DFT results

1. hafnium zirconate in Pc, No. 7, nearest-neighbor Y_Zr–H_i pair, polar orthorhombic phase, Hf and Zr in alternate (001) planes, charge -1, spin 1/2, about C1 symmetry, nucleus: Y with 7 O at 2.15 to 2.36 Å and 1 H at 2.69 Å, part of the defect, 5.09 Å from the atom with the most spin: r2SCAN on HSE06 geometries (remark: this charge is never the stable one) spin density integrated over the atom's Voronoi cell 0.003 electrons
2. ferroelectric orthorhombic hafnium(IV) oxide, nearest-neighbor Sr_Hf–Ta_Hf pair, charge -2, spin 1/2, about C1 symmetry, nucleus: Hf with 7 O at 2.04 to 2.24 Å, 3.44 Å from the atom with the most spin: DD-PBE0 on HSE06 geometries (remark: the electron may be partly the host's own) spin density integrated over the atom's Voronoi cell 0.006 electrons
3. zinc-blende GaP in F-43m, P on Ga's site, charge -1, spin 1/2, about C3v symmetry, nucleus: Ga with 4 P at 2.35 to 2.36 Å, 6.93 Å from the atom with the most spin, mean of 3 alike: HSE06 spin density integrated over the atom's Voronoi cell 0.004 electrons, atomic s spin population ρs (PAW sphere) 0.001 electrons, p-projected spin magnetization within the atom's PAW sphere 0.002 electrons
4. 4H-carborundum, nearest-neighbor P_Si–Ti_Si pair, 4H polytype, charge 0, spin 1/2, on the quasi-cubic site of Si and the quasi-cubic site of Si, about C1 symmetry, nucleus: P with 4 C at 1.75 to 1.83 Å, part of the defect, 3.16 Å from the atom with the most spin: HSE06 spin density integrated over the atom's Voronoi cell 0.015 electrons, atomic s spin population ρs (PAW sphere) 0.006 electrons, p-projected spin magnetization within the atom's PAW sphere 0.007 electrons, d-orbital spin population in the atom's PAW sphere 0.001 electrons
5. diamond cubic elemental silicon, nearest-neighbor Bi_Si–Pt_Si pair, charge 0, spin 1/2, about Cs symmetry, nucleus: Si with 4 Si at 2.34 to 2.36 Å, 3.61 Å from the atom with the most spin, mean of 2 alike: DD-PBE0 on HSE06 geometries (remark: the ground state is unsure) spin density integrated over the atom's Voronoi cell 0.021 electrons
6. α-aluminum(III) oxide in R-3c, No. 167, Re_Al center, charge +2, spin 1, about C1 symmetry, nucleus: Re with 6 O at 1.88 to 2.00 Å, part of the defect and with the most spin: PBEsol on HSE06 geometries spin density integrated over the atom's Voronoi cell 1.356 electrons